Simulation summary

1. Ti$_{5}$SiSb$_{2}$ (I4/mcm): r2SCAN+rVV10 shear elastic modulus 75 GPa, tensile modulus 190 GPa
2. Li$_{23}$CuMn$_{4}$Cl$_{32}$ (C2/m): r2SCAN+U shear elastic modulus 19 GPa, tensile modulus 47 GPa
3. CaZnSnS$_{4}$ (Fdd2): r2SCAN shear elastic modulus 22 GPa, tensile modulus 57 GPa
4. Yb$_{2}$Zn$_{17}$ (R$\bar{3}$m): r2SCAN shear elastic modulus 49 GPa, tensile modulus 124 GPa
5. Sr6Nb2O11 (P1): r2SCAN shear elastic modulus 49 GPa, tensile modulus 127 GPa
6. Ti$_{4}$VGa$_{3}$ (I4/mmm): r2SCAN shear elastic modulus 57 GPa, tensile modulus 150 GPa
7. skutterudite LaOs$_{4}$Sb$_{12}$: r2SCAN+rVV10 shear elastic modulus 63 GPa, tensile modulus 161 GPa
8. YTi$_{4}$Co$_{5}$ (P4/mmm): r2SCAN shear elastic modulus 77 GPa, tensile modulus 194 GPa
9. MgInGaO$_{4}$ (R3m): r2SCAN shear elastic modulus 67 GPa, tensile modulus 177 GPa
10. TeSe (P1): r2SCAN+rVV10 shear elastic modulus 14 GPa, tensile modulus 35 GPa
11. KCuO2 (Cmcm): r2SCAN shear elastic modulus 19 GPa, tensile modulus 50 GPa
12. SrCu$_{4}$Si (Cmmm): r2SCAN shear elastic modulus 44 GPa, tensile modulus 116 GPa
13. LaAuS2 (Pbcm): r2SCAN shear elastic modulus 26 GPa, tensile modulus 68 GPa
14. HfGa$_{8}$C$_{7}$ (R$\bar{3}$m): r2SCAN shear elastic modulus 118 GPa, tensile modulus 283 GPa
15. Li$_{6}$Co$_{5}$(P$_{2}$O$_{7}$)$_{4}$ (P$\bar{1}$): r2SCAN+U shear elastic modulus 49 GPa, tensile modulus 125 GPa
16. NiBe$_{3}$Cd$_{4}$Sn$_{8}$P$_{16}$ (I$\bar{4}$): r2SCAN shear elastic modulus 36 GPa, tensile modulus 93 GPa